Calculated properties

According to PBEsol+D3(BJ), Cd2HgZnTeSe2S (space group No. 6) has a volume of 26.2 Å^3/atom.